## MnScN2 (P3m1)
DFT (r2SCAN) results
remark: the magnetic order is undecided
largest atomic moment: 2.91 μB
magnetisation: 0.00 T
size of the spin polarisation at Fermi level: 0.00 %